DFT results

r2SCAN run on bcc W Σ5 (210)[001] symmetrical tilt grain boundary with Cu impurity, site of lowest segregation energy, one solute atom per 0.90 nm² finished: distance from the Cu solute to the nearest W atom = 2.47 Å, Bader charge of the Cu solute = -0.60 e, V_Vor(Cu solute) = 14.3 Å³